First-principles data

r²SCAN gives TaMnNi5Rh in Pmmm (-1.6% uniaxial strain along [010]) a cell volume per atom of 12.0 Å³/atom.